DFT results

We ran r2SCAN meta-GGA on MoNi2B4 (Immm) (remark: metallic, and in good metals electrons carry most of the heat) and found that its bulk-to-shear modulus ratio is 2.30, its vl is 7.97 km s⁻¹, its transverse acoustic velocity is 4.18 km s⁻¹, its average acoustic velocity is 4.67 km s⁻¹, its θD is 686 K and its minimum phonon thermal conductivity is 2.2 W/(m K).

When GdGeSbO6 (P312) is calculated with r2SCAN meta-GGA, the EFG Vzz (Gd) is -9.43 ×10²¹ V/m², the EFG asymmetry parameter η at the Gd site is 0.00, the magnitude of e²qQ/h at the Gd site is 290 MHz, the highest zero-field quadrupole resonance frequency of the Gd nuclei is 145 MHz, the EFG Vzz (Ge) is 1.20 ×10²¹ V/m² and the EFG asymmetry parameter η at the Ge site is 0.00.

We ran r2SCAN meta-GGA on Mn2WGe (I4/mmm) and found that its Mn 3d PDOS at EF (states/eV/Mn atom) is 0.42, its W 5d PDOS at EF (states/eV/W atom) is 0.59, its Ge 4s PDOS at EF (states/eV/Ge atom) is 0.007 and its Ge 4p PDOS at EF (states/eV/Ge atom) is 0.097.

We ran r2SCAN+U on MnSn2O6 (P4_2/mnm) and found that its Curie point Tc is 20 K, its mean-field ordering temperature is 29 K, its paramagnetic Curie–Weiss temperature is 29 K, its total magnon bandwidth W_mag is 12 meV, its spin-wave stiffness is 14 meV Å² and its exchange constant A is 0.17 pJ/m.

We ran r2SCAN+rVV10 on C3HAg2N3O3 (C2/c) and found that its electron effective mass along a direction 2° from [001] is 0.82 m_e, its effective electron mass at 2° to the a* axis is 7.2 m_e and its electron effective mass along the b axis is 15 m_e.

When Nd2Ti2O5S2 (I4/mmm) is calculated with r2SCAN shifted to the HSE06 gap (remark: 4f levels left out), the computed energy difference ΔE (absorption onset minus band gap) is 0.79 eV, the absorption threshold for vertical transitions at α = 10 μm⁻¹ is 3.75 eV, the absorption coefficient at 589 nm from direct transitions is 0.013 per μm and the limiting efficiency of a 0.5-micrometre-thick solar cell based on the direct absorption spectrum is 5.2 %.

We ran r2SCAN meta-GGA on Y6Au2Se3S (C2/m) (remark: metallic, and in good metals electrons carry most of the heat) and found that its bulk-to-shear modulus ratio is 2.03, its vl is 4.30 km s⁻¹, its transverse acoustic velocity is 2.34 km s⁻¹, its average acoustic velocity is 2.62 km s⁻¹, its θD is 269 K and its minimum phonon thermal conductivity is 0.60 W/(m K).

When Ca2SnSe4 (Cmmm) is calculated with r2SCAN+rVV10, the Sn–Se nearest-neighbor distance is 2.74 Å and the Ca–Se nearest-neighbor distance is 2.91 Å.

We ran r2SCAN+rVV10 on La7As5Te (Cmcm) and found that its net magnetic moment μ is 0.07 μB per atom.

When Ca2PdAuAs2 (P-6m2) is calculated with r2SCAN meta-GGA, the real part of the dielectric function at 633 nm is 6.8 and the Im(ε) at 633 nm is 10.

When TlYVCl6 (P-31c) is calculated with r2SCAN+U+rVV10, the net magnetic moment μ is 0.00 μB per atom.

When Nd(SH)2Cl (P2_1/m) is calculated with r2SCAN meta-GGA, the energy spacing of the two uppermost valence bands is 0.30 eV.